Calculated properties

When the reaction O-GaMe2* + Me2NNH2 → O-GaMe(NHNMe2)* + CH4 (co-reactant's ligand exchange; following O-H* + GaMe3 → O-GaMe2* + CH4; the grafted Ga is bonded to one O and one OH of the surface) on α-cristobalite SiO₂(101) with a single-silanol surface concentration of 4.9 × 10¹⁴ cm⁻² (1.63 nm² cell) is calculated with r2SCAN+rVV10 (remark: this method missed its lab check on barriers), the energy barrier relative to the adsorbed reactants is 1.21 eV, the energy of the activated complex with the isolated reactants taken as zero is -0.08 eV and the reverse activation barrier Ea,r with respect to the adsorbed products is 0.76 eV.